Calculated properties

Cs2TlScI6 (R-3) by r2SCAN+rVV10 => energy of formation -1.4 eV per atom
FeZn8 (I4/mmm) by r2SCAN meta-GGA => energy of formation 0.0 eV per atom
LaCu2Ge2 (I4/mmm) by r2SCAN meta-GGA => energy of formation -0.6 eV per atom
CeYAs2 (R-3m) by r2SCAN+rVV10 => energy of formation -1.8 eV per atom
La3Rh2Ge4 (C2/m) by r2SCAN meta-GGA => energy of formation -0.9 eV per atom
MnPt5As (P4/mmm) by r2SCAN meta-GGA => energy of formation -0.4 eV per atom
LaCdNpO6 (P-31c) by r2SCAN meta-GGA => energy of formation -2.7 eV per atom
TiAuGa2 (P4/mmm) by r2SCAN meta-GGA => energy of formation -0.4 eV per atom